{"compound": "amorphous Ga2O3", "system": "Ga atom (bonded to 4 O; 3.27 Å from the defect) at an O vacancy (charge 0; the missing O was bonded to 3 Ga; nearest metals Ga at 1.6 Å, Ga at 1.8 Å, Ga at 2.1 Å, Ga at 3.1 Å and Ga at 3.3 Å)", "method": "r2SCAN", "remark": "not checked against measurements; a learned potential made the glass; with the core hole its sign may differ", "Ga 1s BE shift (initial state only) vs. mean Ga BE of the defect-free film [eV]": 0.31, "initial-state Ga 1s core-level shift (CLS) from the same atom's binding energy in the pristine structure [eV]": 0.01}
{"compound": "amorphous In-Ga-Zn oxide (In:Ga:Zn = 3:2:1)", "system": "Ga atom (bonded to 4 O; 2.37 Å from the defect) at interstitial H (charge -1; as H on metal; nearest metals In at 1.8 Å, Ga at 2.4 Å, Ga at 2.9 Å, In at 2.9 Å and Zn at 3.0 Å)", "method": "r2SCAN", "remark": "not checked against measurements; a learned potential made the glass; usually not the lowest form at this charge; without the cell's charged background, about 0.2 eV higher per unit of positive charge; with the core hole its sign may differ", "Ga 1s BE shift (initial state only) vs. mean Ga BE of the defect-free film [eV]": 0.28, "initial-state Ga 1s core-level shift (CLS) from the same atom's binding energy in the pristine structure [eV]": 0.02}
{"compound": "a-Ga-Zn-O (cation ratio Ga:Zn = 5:1)", "system": "Ga atom (bonded to 4 O; to 5 O without the defect; 3.18 Å from the defect) at an O vacancy holding two H (charge +2; as one H on metal and a hydroxyl; the missing O was bonded to 3 Ga; nearest metals Ga at 1.6 Å, Ga at 2.6 Å, Ga at 3.0 Å, Ga at 3.3 Å and Ga at 3.3 Å)", "method": "r2SCAN", "remark": "not checked against measurements; a learned potential made the glass; without the cell's charged background, about 0.2 eV higher per unit of positive charge; with the core hole its sign may differ", "Ga 1s BE shift (initial state only) vs. mean Ga BE of the defect-free film [eV]": 0.25, "initial-state Ga 1s core-level shift (CLS) from the same atom's binding energy in the pristine structure [eV]": 0.03}
{"compound": "a-In-Ga-O (cation ratio In:Ga = 1:5)", "system": "Ga atom (bonded to 4 O; 3.78 Å from the defect) at interstitial H (charge -1; as a hydroxyl; nearest metals Ga at 2.4 Å, Ga at 2.5 Å, Ga at 2.5 Å, Ga at 2.7 Å and Ga at 2.8 Å)", "method": "r2SCAN", "remark": "not checked against measurements; a learned potential made the glass; metals trap two of the electrons, and in HSE06 such forms are almost never as stable as charge +1; without the cell's charged background, about 0.2 eV higher per unit of positive charge; with the core hole its sign may differ", "Ga 1s BE shift (initial state only) vs. mean Ga BE of the defect-free film [eV]": 0.50, "initial-state Ga 1s core-level shift (CLS) from the same atom's binding energy in the pristine structure [eV]": 0.02}
{"compound": "amorphous In-Ga-Zn oxide (In:Ga:Zn = 1:4:1)", "system": "Ga atom (with a share of the trapped electrons; neighbours O at 1.90, 1.91 and 1.97 Å; nearest metal In at 2.93 Å; 3.04 Å from the defect) at interstitial H (charge -1; as a hydroxyl; nearest metals Ga at 2.4 Å, In at 2.7 Å, Ga at 3.0 Å, Ga at 3.3 Å and Ga at 3.4 Å)", "method": "r2SCAN", "remark": "not checked against measurements; a learned potential made the glass; metals trap two of the electrons, and in HSE06 such forms are almost never as stable as charge +1; includes a lasting rearrangement of the glass; without the cell's charged background, about 0.2 eV higher per unit of positive charge; with the core hole its sign may differ", "Ga 1s BE shift (initial state only) vs. mean Ga BE of the defect-free film [eV]": 0.35, "initial-state Ga 1s core-level shift (CLS) from the same atom's binding energy in the pristine structure [eV]": 0.44}
{"compound": "a-Ga-Zn-O (cation ratio Ga:Zn = 1:1)", "system": "Ga atom (bonded to 4 O; 2.22 Å from the defect) at an O vacancy (charge +2; the missing O was bonded to 2 Ga and 1 Zn; nearest metals Zn at 2.0 Å, Ga at 2.2 Å, Ga at 2.9 Å, Zn at 3.3 Å and Ga at 3.5 Å)", "method": "r2SCAN", "remark": "not checked against measurements; a learned potential made the glass; without the cell's charged background, about 0.2 eV higher per unit of positive charge; with the core hole its sign may differ", "Ga 1s BE shift (initial state only) vs. mean Ga BE of the defect-free film [eV]": 0.45, "initial-state Ga 1s core-level shift (CLS) from the same atom's binding energy in the pristine structure [eV]": 0.39}
{"compound": "a-Ga-Zn-O (cation ratio Ga:Zn = 2:1)", "system": "Ga atom (neighbours O at 1.81, 1.84 and 1.91 Å; H at 1.54 Å; nearest metal Zn at 3.03 Å; 1.54 Å from the defect) at an O vacancy holding one H (charge +1; as H on metal; the missing O was bonded to 2 Ga and 1 Zn; nearest metals Ga at 2.1 Å, Zn at 2.4 Å, Ga at 2.5 Å, Ga at 2.6 Å and Zn at 3.2 Å)", "method": "r2SCAN", "remark": "not checked against measurements; a learned potential made the glass; without the cell's charged background, about 0.2 eV higher per unit of positive charge; with the core hole its sign may differ", "Ga 1s BE shift (initial state only) vs. mean Ga BE of the defect-free film [eV]": 0.17, "initial-state Ga 1s core-level shift (CLS) from the same atom's binding energy in the pristine structure [eV]": -0.16}
{"compound": "a-In-Ga-O (cation ratio In:Ga = 1:2)", "system": "Ga atom (bonded to 4 O; 2.86 Å from the defect) at an O vacancy (charge +2; the missing O was bonded to 3 In and 1 Ga; nearest metals Ga at 2.3 Å, In at 2.3 Å, In at 2.4 Å, In at 2.7 Å and Ga at 2.9 Å)", "method": "r2SCAN", "remark": "not checked against measurements; a learned potential made the glass; without the cell's charged background, about 0.2 eV higher per unit of positive charge; with the core hole its sign may differ", "Ga 1s BE shift (initial state only) vs. mean Ga BE of the defect-free film [eV]": 0.23, "initial-state Ga 1s core-level shift (CLS) from the same atom's binding energy in the pristine structure [eV]": 0.13}